{"formula": "pristine Cu(111)", "case": "ordered monolayer of the thiol C11H24OS (R-SH → RS* + ½ H2, R = 11-hydroxyundecyl), areal density 4.55 nm⁻², 1-molecule supercell", "xc": "optB88-vdW on rev-vdW-DF2 geometries", "remark": "not checked against measurements; noisy by about 0.05 eV", "φ (uncoated substrate) [eV]": 5.09}